DFT results

* InGaZnO4 [P2/m], Se on O's site, Ga and Zn ordered in rows, charge +3, spin 1/2, on the O site with 1 Ga and 3 In at a mean 2.15 Å, about C1 symmetry, nucleus: In with 6 O at 2.14 to 2.22 Å, 4.19 Å from the atom with the most spin: r²SCAN on HSE06 geometries (remark: this charge is never the stable one) C<sub>Q</sub>(¹¹⁵In) 124 MHz, Voronoi spin population of the atom 0.008 electrons
* bixbyite indium oxide [Ia-3], Y<sub>In</sub> defect, charge +1, spin 1/2, on the In site with 6 O at a mean 2.19 Å, about C2 symmetry, nucleus: In with 6 O at 2.12 to 2.26 Å, 2.26 Å from the atom with the most spin, mean of 2 alike: PBEsol on HSE06 geometries C<sub>Q</sub>(¹¹⁵In) 151 MHz, Voronoi spin population of the atom -0.003 electrons